First-principles data

## tetragonal Cs3RbTe2 (P-4m2)
PET-OMAD-S (machine-learned potential) results
second-order elastic constant C44: 4.18 GPa
Poisson's ratio (Voigt–Reuss–Hill average): 0.329
speed of sound (longitudinal, polycrystalline): 2.120 km/s
aggregate shear-wave velocity VS: 1.071 km/s
Debye temperature from elastic constants: 94.01 K

## cubic NbRhSi (F-43m)
DFT (PBEsol) results
second-order elastic constant C44: 100.1 GPa
Poisson's ratio (Voigt–Reuss–Hill average): 0.323
speed of sound (longitudinal, polycrystalline): 6.466 km/s
aggregate shear-wave velocity VS: 3.309 km/s
Debye temperature from elastic constants: 432.3 K